Calculated properties

Si3Ge2C3 (#35), (001) plane strained biaxially by -0.75% | PET-MAD-S 1.6 (machine-learned potential) | strain energy per atom: 1.291 meV/atom | mean biaxial stress (tension positive): -2.124 GPa
MgSnO2 (P4mm) | HSE06+D3(BJ) | calculated smallest direct gap: 2.808 eV
platinum cobalt iridium oxide PtCoIr2O6 (#10) | DFT-r2SCAN | maximum site-projected spin moment: 2.640 μB
KAlGeO4 (#159) | DFT-PBEsol | calculated bandgap energy: 3.80 eV